At the r2SCAN+D4 level, Al<sub>2</sub>As<sub>3</sub>Cd<sub>3</sub>GaSe<sub>3</sub> [Cm, monoclinic] (remark: doubtful: it includes the strain energy of another functional's geometry) shows a mixing energy relative to CdAlAsSe and CdGaAsSe in the R3m structure of 1.042 meV per atom.